Calculated properties

a-In-Ga-O (cation ratio In:Ga = 3:1), 108 O atoms, defect-free, melt-quenched sample 6 / r2SCAN (remark: such values missed their lab check; a learned potential made the glass) / all-site mean magnitude of C_Q (e²qQ/h) for ¹⁷O 3.43 MHz / site-averaged magnitude of the ¹⁷O NMR quadrupolar coupling C_Q (50 sites with 3 metal atoms in the first coordination shell) 4.78 MHz / site-averaged magnitude of the ¹⁷O NMR quadrupolar coupling C_Q (57 sites with 4 metal atoms in the first coordination shell) 2.25 MHz